Simulation summary

We ran r2SCAN+rVV10 on the ligand transfer F* + SiHCl(CH3)2 → H* + SiFCl(CH3)2, which hands H to a top Al atom (originally bonded to 2 O and 2 F) on fluorinated alpha-Al₂O₃(0001), 10.2 F/nm² (A = 1.37 nm² per surface cell) (remark: this method missed its lab check on barriers; the starting site has a lower form) and found that its intrinsic activation energy (relative to the adsorbed reactant) is 0.73 eV, its saddle-point energy relative to the separated reactants is 0.23 eV and its Ea,rev (from the adsorbed products) is 0.51 eV.

When dissociation of adsorbed AlH(CH₃)₂ into Al(CH₃)₂* and H* on the Al/Ni-terminated (110) surface of NiAl at an EtCp precoverage of 3.0 nm⁻² (lateral cell area: 1.64 nm²) is calculated with harmonic transition-state theory on RPBE//rev-vdW-DF2 (remark: the layer rearranges into a higher form than its reference, and a lower one may exist), the log₁₀ of the forward rate constant kf (s⁻¹) at 200 °C is 12.1, the log₁₀ of the forward rate constant kf (s⁻¹) at 300 °C is 12.3, the log₁₀ of the forward rate constant kf (s⁻¹) at 400 °C is 12.5 and the log10 kb (s⁻¹ per site, unit coverages) at 300 °C is 11.4.